Calculated properties

(110) thortveitite-type dicalcium diarsenate surface, 16.6 Å thick by PBEsol+D3(BJ) (remark: doubtful: the cells may differ in a second way, such as a distortion that only some of them made, so their differences needn't come from the stated change) -> theoretical band gap 3.72 eV
MgMo2Si2 (space group P4/mbm) by HSEsol -> theoretical band gap 0.00 eV
(110) intermetallic AgInSn3 surface (space group C2/m), 12.7 Å thick by hybrid DFT (HSE06) -> theoretical band gap 0.00 eV
scandium indium telluride (Sc3In2Te6) (space group C2/m), (110) face, 17.8 Å thick by DFT (r2SCAN) -> theoretical band gap 0.00 eV